DFT results

r2SCAN ΔSCF on r2SCAN+rVV10 geometries gives a surface Ga atom (bonded to 3 N, and to O of the adsorbate; level with the adsorbate-free surface's top heavy atom; Ga-N 1.87 to 1.95 Å, Ga-adsorbate O 2.16 Å) beside intact adsorbed CO2 on bare GaN(10-10) surface (adsorbate coverage of 1.01 per nm²) (remark: its lab check passed, but had no case like this) a core-level Ga 2p3/2 binding-energy shift (relative to the substrate's own line) of 0.55 eV, an initial-state part of the Ga 2p3/2 shift (relative to the substrate's own line) of 0.29 eV and a final-state (screening) part of the Ga 2p3/2 shift (relative to the substrate's own line) of 0.26 eV.

r2SCAN ΔSCF on r2SCAN+rVV10 geometries gives a surface Ga atom (bonded to 3 As, and to C of the adsorbate; 0.3 Å below the adsorbate-free surface's top heavy atom) beside intact adsorbed AlMe3 on bare GaAs(110) surface (adsorbate coverage of 0.74 per nm²) (remark: its lab check passed, but had no case like this) a core-level Ga 2p3/2 binding-energy shift (relative to the substrate's own line) of -0.36 eV, an initial-state part of the Ga 2p3/2 shift (relative to the substrate's own line) of -0.60 eV and a final-state (screening) part of the Ga 2p3/2 shift (relative to the substrate's own line) of 0.24 eV.

PBEsol ΔSCF on r2SCAN+rVV10 geometries predicts that a Ga atom (in C2H6Ga; bonded to H and C, and to 2 O of the surface) of the adsorbed product of the step O-GaEt2* → O-GaHEt* + CH2=CH2 (earlier: GaEt3 binds at O-H and loses Et as C2H6) on α-cristobalite SiO2(101) with 4.9 single silanols per nm² (coverage 0.61 per nm²) (remark: not checked against measurements; the product may have lower forms) has a core-level Ga 2p3/2 binding-energy shift (relative to Ga bonded to 3 C in gaseous GaEt3) of 0.41 eV.

RPBE ΔSCF on r2SCAN+rVV10 geometries gives a Ga atom (in C4H10Ga; bonded to 2 C, and to N and Ti of the surface) of the adsorbed product of the step GaEt3 → GaEt2* + Et* on bare TiN(100) surface (adsorbate coverage of 0.86 per nm²) (remark: not checked against measurements; the product may have lower forms) a core-level Ga 2p3/2 binding-energy shift (relative to Ga bonded to 3 C in gaseous GaEt3, after adding the adsorbate-free surface's work function) of -3.76 eV.